Computed values

ωB97M-V/C-PCM//B3LYP-D4 gives the aqueous cleavage of the Si-N bond of Si(NH2)(OH)2-NH2 (a cluster model of silicon nitride) by HF2⁻ (3 further explicit waters, etchant at 1 mol/L, associative path) (remark: this method missed its lab check; the change with temperature is unreliable; ωB97M-V's Si-N barriers are far below those from measured etch rates) a log10 of the Eyring rate constant per bond (s⁻¹) at 80 °C and 1 M etchant of 3.5.

ωB97M-V/C-PCM//B3LYP-D4 gives the aqueous cleavage of the Ge-O bond of GeH(GeH3)2-OH (a cluster model of germanium) by HF2⁻ (1 M etchant, 3 more waters treated explicitly, associative channel) (remark: this method missed its lab check; the change with temperature is unreliable) a log10 of the Eyring rate constant per bond (s⁻¹) at 80 °C and 1 M etchant of 3.2.

PBE0-D3(BJ)/SMD//B3LYP-D4 predicts that the aqueous cleavage of the Si-Si bond of Si(SiH3)(OH)2-SiH3 (a cluster model of silicon) by NH3 (3 further explicit waters, etchant at 1 mol/L, associative path) (remark: this method missed its lab check; the change with temperature is unreliable) has a log10 of the Eyring rate constant per bond (s⁻¹) at 80 °C and 1 M etchant of -1.9.

LC-ωPBE-D3(BJ)/SMD//B3LYP-D4 gives H3O⁺-assisted cleavage of the Si–O bond by H3PO4 in water for the Si(OSiH3)2F-OSiH3 cluster model of SiO2 (3 extra explicit H2O, [preassociated etchant] = 1 M, associative mechanism) (remark: this method missed its lab check; the change with temperature is unreliable) a log10 of the per-bond transition state theory rate in s⁻¹ at 80 °C with 1 M preformed etchant complex of 2.7 and a log10 of the per-bond transition state theory rate in s⁻¹ at 160 °C with 1 M preformed etchant complex of 2.6.

PBE0-D3(BJ)/SMD//B3LYP-D4 gives the reaction of H3O⁺(aq) with the SnO2 model cluster Sn(OH)3-OSn(OH)3 that hydrolyzes the Sn–O bond (hydrolytic pathway, 1 M etchant, 6 added explicit waters) (remark: this method missed its lab check; the change with temperature is unreliable; the metal has fewer neighbors than in many solids, so may react far more easily than its film; the metal may hold too few waters; ωB97M-V's barriers on metals are below measured ones; forms with a further bridge, which can be much lower, were left out) a log10 of the Eyring rate constant per bond (s⁻¹) at 80 °C and 1 M etchant of 7.2 and a log10 of the Eyring rate constant per bond (s⁻¹) at 160 °C and 1 M etchant of 8.3.

ωB97M-V/C-PCM//B3LYP-D4 gives the aqueous cleavage of the Si-Si bond of Si(AsH2)(SiH3)(OH)-SiH3 (a cluster model of silicon with arsenic) by water (3 further explicit waters, in pure water, direct path with no adduct) (remark: this method missed its lab check; the change with temperature is unreliable) a decadic logarithm of the Eyring–Polanyi rate per bond in s⁻¹ at 80 °C in neat water of -6.3 and a decadic logarithm of the Eyring–Polanyi rate per bond in s⁻¹ at 160 °C in neat water of -4.3.

DLPNO-CCSD(T)/CBS//B3LYP-D4 plus ωB97M-V/SMD solvation predicts that Si-H bond breaking by aqueous OH⁻ etchant on silicon (SiH(SiH3)2-H cluster model) (no further explicit waters, etchant at 1 mol/L, associative path) (remark: this method missed its lab check; the change with temperature is unreliable; with so few waters the separated reactants lie too high, so the etchant seems too reactive) has a log10 of the Eyring rate constant per bond (s⁻¹) at 80 °C and 1 M etchant of 6.7.

PBE0-D3(BJ)/SMD//B3LYP-D4 predicts that silicon–carbon bond cleavage by HF under aqueous conditions for SiC or SiCO modeled as the cluster SiF3-CH2SiH3 (1 M etchant, 3 more waters treated explicitly, associative channel) (remark: this method missed its lab check; the change with temperature is unreliable) has a log10 of the Eyring rate constant per bond (s⁻¹) at 80 °C and 1 M etchant of -9.2.

LC-ωPBE-D3(BJ)/SMD//B3LYP-D4 predicts that the aqueous oxidation of the Ge-H bond of Ge(GeH3)3-H (a cluster model of germanium) by HO2⁻ (3 further explicit waters, etchant at 1 mol/L, one-step oxidation) (remark: this method missed its lab check; the change with temperature is unreliable; ωB97M-V's barriers for Ge and SiGe are far above those from measured etch rates) has a log10 of the Eyring rate constant per bond (s⁻¹) at 80 °C and 1 M etchant of -10.8.

ωB97M-V/C-PCM//B3LYP-D4 gives the aqueous cleavage of the Si-O bond of Si(OSiH3)2(CH3)-OSiH3 (a cluster model of a low-k organosilicate) by H2O2 (keeping its O-O bond) (1 M etchant, 3 more waters treated explicitly, associative channel) (remark: this method missed its lab check; the change with temperature is unreliable) a log10 of the Eyring rate constant per bond (s⁻¹) at 80 °C and 1 M etchant of -6.2.

ωB97M-V/C-PCM//B3LYP-D4 gives the aqueous cleavage of the Ga-As bond of Ga(OH)2(H2O)-AsH2 (a cluster model of GaAs) by OH⁻ (4 further explicit waters, etchant at 1 mol/L, hydrolysis) (remark: this method missed its lab check; the change with temperature is unreliable; rough, as its top isn't a saddle; the metal has fewer neighbors than in many solids, so may react far more easily than its film; the metal may hold too few waters; ωB97M-V's barriers on metals are below measured ones) a log10 of the Eyring rate constant per bond (s⁻¹) at 80 °C and 1 M etchant of 0.9.

r²SCAN-D4/SMD//B3LYP-D4 predicts that the aqueous cleavage of the In-O bond of In(OH)2(H2O)-OZn(OH)(H2O)2 (a cluster model of an oxide of In, Ga, Zn or Sn, such as IGZO or ITO) by water (+3 explicit H2O, pure H2O, hydrolysis) (remark: this method missed its lab check; the change with temperature is unreliable; the metal has fewer neighbors than in many solids, so may react far more easily than its film; the metal may hold too few waters; ωB97M-V's barriers on metals are below measured ones; forms with a further bridge, which can be much lower, were left out) has a decadic logarithm of the Eyring–Polanyi rate per bond in s⁻¹ at 80 °C in neat water of 6.6 and a decadic logarithm of the Eyring–Polanyi rate per bond in s⁻¹ at 160 °C in neat water of 7.7.